FeMnTiSb (F4̄3m) / DFT (r2SCAN) / nearest neighbours (Mn–Sb): 2.71 Å / nearest neighbours (Ti–Fe): 2.71 Å / nearest neighbours (Ti–Mn): 2.71 Å